Calculated properties

According to HSE06 ΔSCF on r2SCAN+rVV10 geometries, a Si atom (in SiH2; bonded to 2 H, and to 2 O of the surface) of the adsorbed product of the step SiH3* → SiH2* + H* (earlier: SiH3(NiPr2) dissociates at its bond to NiPr2) on bare wurtzite ZnO(10-10) (coverage 0.75 per nm²) (remark: not checked against measurements; the product may have lower forms) has a Si 2p3/2 core-level shift with respect to gaseous SiH3(NiPr2) (its Si bound to 3 H and N) of 0.15 eV. According to RPBE ΔSCF on r2SCAN+rVV10 geometries, a Si atom (bonded to 2 F, and to 3 Cu of the surface) of intact adsorbed SiF2 on pristine Cu(111) (coverage 1.14 per nm²) (remark: not checked against measurements) has an E_B(Si 2p3/2) + Φ(adsorbate-free surface) − E_B(Si 2p3/2 of Si bonded to 2 F in gas-phase SiF2) of -4.55 eV. According to HSE06 ΔSCF on r2SCAN+rVV10 geometries, a Si atom (in I3Si; bonded to 3 I, and to O of the surface) of reacted SiI4 (split into I3Si (on Hf and O) and I (on Hf)) on hydroxylated monoclinic HfO2(-111), with 2.3 terminal OH and 2.3 bridging OH per nm² (coverage 0.76 per nm²) (remark: not checked against measurements; other products may be lower) has a Si 2p3/2 chemical shift referenced to the silicon atom bonded to 4 I in the free SiI4 molecule of -0.97 eV. According to HSE06 ΔSCF on r2SCAN+rVV10 geometries, a Si atom (in C6H16NSi; bonded to 2 H and N, and to N of the surface) of reacted SiH3(NiPr2) (split into C6H16NSi (on Al and N) and H (on Al)) on bare AlN(10-10) (coverage 1.08 per nm²) (remark: not checked against measurements; other products may be lower) has a Si 2p3/2 core-level shift with respect to gaseous SiH3(NiPr2) (its Si bound to 3 H and N) of 0.05 eV.